crystal & space group & case & functional & remark & result \\
\hline
CrAsTe & P213 & - & PBEsol+DMFT & - & largest paramagnetic-state d-shell local moment at long times 3.263 Bohr magnetons; instantaneous d-shell moment (maximum over sites) 3.485 Bohr magnetons \\
Mn2Rh6B & Fm-3m & (111) surface, 4.5 Å film & r2SCAN meta-GGA & - & average nearest-neighbor distance ⟨d_NN⟩ 2.176 angstrom; slab thickness between the outermost nuclei 2.245 angstrom; min. internuclear distance 2.025 angstrom \\
Ca2RuAg3O6 & C2/m & zinc at the silver position (Zn_Ag) (3-fold site), 1 out of 9 & r2SCAN0 & not the ground state & total magnetization of the cell 8 Bohr magnetons; maximum site-projected spin moment 1.974 Bohr magnetons \\
orthorhombic perovskite ScVO3 & - & neutral fluorine interstitial (F_i), 40-atom supercell & r2SCAN meta-GGA & - & total magnetization of the cell 15 Bohr magnetons; maximum site-projected spin moment 1.647 Bohr magnetons \\
ordered W0.5Mo0.5SeTe & Pmm2 & neutral antisite selenium on the tellurium sublattice (Se_Te) (next to 3 W), 24-atom supercell, referenced to the pure elements & r2SCAN+rVV10 & - & defect formation energy -0.74 eV \\
TiBi2(010) slab & Fddd & 10.1 Å thin film & r2SCAN meta-GGA & - & average nearest-neighbor distance ⟨d_NN⟩ 2.896 angstrom; slab thickness between the outermost nuclei 9.377 angstrom; min. internuclear distance 2.817 angstrom \\
Nb6Fe2CuNi & Fmm2 & - & r2SCAN meta-GGA & - & density of electronic states g(E) within roughly 0.4 eV on either side of the Fermi level 1.067 states/eV per atom; ΔH_mix relative to Nb3FeCu (Fmmm) and Nb3FeNi (Fmmm) -0.077 meV atom⁻¹ \\
SO3 (sulfur(VI) oxide) & P21/c & niobium at the sulfur position (Nb_S), 1 out of 8 & DFT-LDA & doubtful: it includes the strain energy of another functional's geometry & substitution energy -2.37 eV \\
VCo2NiSi5 & P3m1 & indium at the silicon position (In_Si) (site 1 of 5), 1 out of 20 & HSE06 hybrid DFT & - & substitution energy 1.74 eV \\
PtNi5Al6(010) slab & Cmmm & 6.2 Å thin film & HSE06 hybrid DFT & - & computed E_gap 0.00 eV \\
Ti3Fe5RuSi3 & Imm2 & - & GGA-PBEsol & doubtful: the gap is so narrow that the bands may be inverted & electron effective mass 1.56 m_e \\
Bi3TeS2 & P-3m1 & neutral bismuth vacancy (V_Bi) (next to 6 S), 48-atom supercell, referenced to the pure elements & r2SCAN+D4 & doubtful & defect formation energy 2.89 eV \\
SrCuRhSb2 & P4/nmm & - & PET-OMAD-S (machine-learned potential) & - & lowest zone-center optical phonon frequency (negative if imaginary) -28.48 cm-1 \\
BaScSn & P4/nmm & (100) surface, 7.4 Å film & r2SCAN+rVV10 & - & γ_surf 0.92 J m-2 \\
Y3PdIn2Al3 & P-62m & - & GGA-PBEsol & - & density of electronic states g(E) within roughly 0.2 eV on either side of the Fermi level 0.312 states/eV per atom; isotropic shear modulus μ (Hill approximation) 56.55 GPa; E_Hill 139.0 GPa; elastic stiffness coefficient c11 144.1 GPa; elastic stiffness coefficient c12 51.36 GPa; elastic stiffness coefficient c13 58.05 GPa \\
BaIr2GaSn & P4/nmm & - & r2SCAN meta-GGA & - & a 4.478 angstrom; cell parameter along the c axis 10.84 angstrom; density ρ 10.85 g/cm³; average nearest-neighbor distance ⟨d_NN⟩ 2.772 angstrom; min. internuclear distance 2.557 angstrom \\
ordered HgS0.5Se0.25Te0.25 & Pmm2 & neutral antisite mercury on the tellurium sublattice (Hg_Te), 32-atom supercell & r2SCAN meta-GGA & - & average outward displacement of the defect's nearest neighbors 0.011 angstrom; largest host-atom relaxation distance 0.842 angstrom \\
MgMn2F6(0001) slab & R-3 & 10.1 Å thin film & r2SCAN meta-GGA & - & maximum site-projected spin moment 4.437 Bohr magnetons \\
Sc2Ru4GaAl & P4/mmm & neutral Ru-on-Sc antisite (site 1 of 2), 32-atom cell, from the pure elements & PET-OMat-S (machine-learned potential) & - & defect formation energy 1.22 eV \\
BeCdHgS3(11-20) slab & P3m1 & 7.8 Å thin film & DFT-LDA & - & electron affinity (EA) 4.56 eV \\
InSbSe & Pm & freestanding sheet, 2-layer slab & PET-OMAD-S+D3(BJ) (machine-learned potential) & - & cleavage energy 0.54 J m-2 \\
Li5CuO4 & C2/m & neutral copper vacancy (V_Cu), 40-atom supercell & r2SCAN+rVV10 & - & total magnetization of the cell 3 Bohr magnetons; maximum site-projected spin moment 0.628 Bohr magnetons \\
ZrV3C4(11-20) slab & R-3m & 7.5 Å thin film & HSE06 hybrid DFT & - & density of electronic states g(E) within roughly 0.2 eV on either side of the Fermi level 0.324 states/eV per atom \\
Nb3Rh(110) slab & Fm-3m & 4.5 Å thin film & PBEsol+DMFT & - & largest paramagnetic-state d-shell local moment at long times 0.122 Bohr magnetons; instantaneous d-shell moment (maximum over sites) 1.756 Bohr magnetons; mass enhancement m*/m 1.136 \\
ordered MoS0.6Se1.4 & Cm & freestanding sheet, 1-layer slab & MS0 & doubtful & electron affinity (EA) 4.11 eV \\
TaRhCuGa & F-43m & (110) surface, 4.3 Å film & GGA-PBEsol & - & γ_surf 1.96 J m-2 \\
CaPd2In7 & I4/mmm & - & HSE06 hybrid DFT & - & density of electronic states g(E) within roughly 0.2 eV on either side of the Fermi level 0.310 states/eV per atom \\
LiYS2 & R-3m & - & r2SCAN meta-GGA & - & computed E_gap 2.37 eV \\
ordered In0.5Ga0.5S & P63mc & freestanding sheet, 3-layer slab & r2SCAN+D4 & doubtful & electron affinity (EA) 5.14 eV \\
Y3IrCu2Al3 & P-62m & - & SevenNet-0 (machine-learned potential) & - & ΔH_f -0.63 eV atom⁻¹ \\
Ir3InAl2 & P4/mmm & - & WC & doubtful & density of electronic states g(E) within roughly 0.4 eV on either side of the Fermi level 0.254 states/eV per atom \\
V4WRu(101) slab & P4/mmm & 11.3 Å thin film & GGA-PBEsol & - & γ_surf 3.31 J m-2 \\